Simulation summary

* BaAg2 in No. 191: DFT-r2SCAN Ag–Ag nearest-neighbor distance 2.81 Å, nearest-neighbour bond length d(Ba–Ag) 3.55 Å
* BaNiF5 in No. 19: r2SCAN+U nearest-neighbour bond length d(Ni–F) 1.79 Å, nearest-neighbour bond length d(Ba–F) 2.64 Å
* GaNpSn2Br8 in No. 10: r2SCAN+U enthalpy of formation -1.1 eV atom⁻¹
* Mn2AuI8 in No. 12: r2SCAN+U+rVV10 per-atom electron population of the occupied Mn(3d) states 5.2, manganese 3d band centre (filled states only, Fermi level at zero) -4.18 eV, per-atom electron population of the occupied Au(5d) states 9.4, gold 5d band centre (filled states only, Fermi level at zero) -4.47 eV, per-atom electron population of the occupied I(5p) states 5.3, iodine 5p band centre (filled states only, Fermi level at zero) -1.99 eV
* Na3Lu(CO3)3 in Ama2: DFT-r2SCAN energy separation between the two highest valence bands 0.16 eV
* Ba2MgZn in P4/mmm: DFT-r2SCAN real part of the relative permittivity at 633 nm -0.72, dielectric loss factor ε″ at 633 nm wavelength 14
* Cs4VS4 in No. 137: r2SCAN+rVV10 energy above hull (E_hull) 0.0 meV per atom, cohesive energy (E_coh) 3.65 eV atom⁻¹, crystallographic density D_x 3.66 g cm⁻³
* TaNiSe3 in No. 11: r2SCAN+rVV10 Bader volume averaged over Ni sites 13.0 Å3, Bader volume averaged over Ta sites 13.4 Å3, Bader volume averaged over Se sites 27.0 Å3
* Nd(HCO2)3 in R3m: DFT-r2SCAN per-atom electron population of the occupied O(2p) states 4.7, DOS-weighted average of E − E_VBM over occupied O 2p states -3.00 eV
* Th3SnN3 in No. 12, 119Sn Mössbauer effect: DFT-r2SCAN δ(Sn) relative to CaSnO3 or SnO2 2.04 mm/s, QS(Sn) 1.92 mm/s, electric field gradient V_zz at Sn -22.3 ×10²¹ V/m², tin electric field gradient (EFG) asymmetry parameter 0.48
* TlNp6O18 in P1: r2SCAN+U magnetic moment 0.0 μ_B/atom
* BaCa2Ag3 in P4/mmm: DFT-r2SCAN DOS at the Fermi level 0.68 per eV per atom
* TaRh4In3 in P4/mmm: DFT-r2SCAN real part of the relative permittivity at 633 nm 2.5, dielectric loss factor ε″ at 633 nm wavelength 18
* Pt2RhS6 in No. 12: r2SCAN+rVV10 bulk modulus 59 GPa
* SrCa3Ag in No. 8: DFT-r2SCAN modulus of rigidity 8.4 GPa, Young's modulus (Y) 22.2 GPa, Poisson's ratio 0.32, crystallographic density D_x 2.74 g cm⁻³, incompressibility K 19.9 GPa, universal anisotropy index (5G_V/G_R + K_V/K_R − 6) 1.2
* CrNbSe4S in No. 11: r2SCAN+rVV10 avg. Bader charge (Cr) 1.25 e, avg. Bader charge (Nb) 1.76 e, avg. Bader charge (Se) -0.51 e, avg. Bader charge (S) -0.96 e